Simulation summary

At the r²SCAN+rVV10 level, monoclinic NOF6B in C2 shows a shear modulus of 9 GPa and a Young's modulus of 24 GPa.
At the r²SCAN+U with independent particles and r²SCAN+U's gap, at long wavelengths level, monoclinic TcMoLaSrO6 in P21 shows a long-wave birefringence by independent particles of 0.328 and a long-wave refractive index by independent particles of 2.63.
According to DFT-r2SCAN, tetragonal dizirconium silicide (Zr2Si) in I4/mcm has a bulk modulus of 132 GPa.
At the DFT-r2SCAN level, the (100) surface of orthorhombic TaTiO4 in Cmm2 shows a work function of 4.22 eV.
According to r²SCAN+rVV10, cubic SrNaGe2O6 in Fm-3m has a spin polarisation of the current, negative for the minority spin of -100 %, a root-mean-square Fermi velocity of 1.94 10⁵ m/s, a lowest plasma frequency of any direction of 1.79 eV, a resistivity times mean free path of 33.5 10⁻¹⁶ Ω m², a resistivity times mean free path, along the best axis of 33.5 10⁻¹⁶ Ω m² and a resistivity times mean free path, along the worst axis of 33.5 10⁻¹⁶ Ω m².
At the r²SCAN+rVV10 level, the (11-20) surface of hexagonal MgBa3Te2S3 in P63/mcm shows a surface energy of 0.50 J/m².
According to DFT-r2SCAN, orthorhombic V6BiLuLa4O24 in F222 has a density of 5.14 g/cm³, an energy above competing phases of 10 meV/atom and a cohesive energy of 6.37 eV/atom.
According to DFT-PBEsol, the (100) surface of cubic tungsten carbide (WC) in Fm-3m has a work function of 4.57 eV. Experiment gives WC (P-6m2) a work function of 3.6 eV (298 K).
At the Meep, on r²SCAN level, hexagonal Ta3Si2N6 in P63/mmc shows a wire-grid extinction ratio at 248 nm of 36.1 dB and a wire-grid transmittance at 248 nm of 43 %.
According to a switching path (energies and Berry phases in r²SCAN), monoclinic TiFeBiSrO6 in Pc has an ideal switching field of 13.5 MV/cm.
At the DFT-r2SCAN level, ZnAl2GeN4 in I-42m shows a volume of 10.8 Å³ per atom.
According to r²SCAN+rVV10, tetragonal Ge5AsTe4 in I4/mmm has a spin polarisation of the current, negative for the minority spin of 0.00 %, a root-mean-square Fermi velocity of 7.23 10⁵ m/s, a lowest plasma frequency of any direction of 2.26 eV, a resistivity times mean free path of 17.5 10⁻¹⁶ Ω m², a resistivity times mean free path, along the best axis of 12.8 10⁻¹⁶ Ω m² and a resistivity times mean free path, along the worst axis of 62.2 10⁻¹⁶ Ω m².
At the r²SCAN+rVV10 level, hexagonal Ni15Sm6Sb10 in P63/m (remark: 4f moments left out) shows a net magnetic moment of 0.00 μB per atom.
At the DFT-r2SCAN level, tetragonal Y5SiS4 in I4/m shows a formation energy of -2.05 eV per atom.
According to r²SCAN+rVV10, the (001) surface of orthorhombic SnTl2TeS2 in Pnma has a surface energy of 0.20 J/m².
According to r²SCAN, harmonic, IrSi3As3 in Cm has a lowest optical phonon at Γ (negative if imaginary) by r2SCAN of 151 cm⁻¹, a highest phonon at Γ without the LO shift by r2SCAN of 471 cm⁻¹, a lowest phonon among the waves that double the cell (negative if imaginary) by r2SCAN of 87 cm⁻¹, a most imaginary phonon (negative, or 0 if there is none) by r2SCAN of 0 cm⁻¹, a top of the phonon spectrum by r2SCAN of 480 cm⁻¹ and a mean phonon frequency by r2SCAN of 258 cm⁻¹.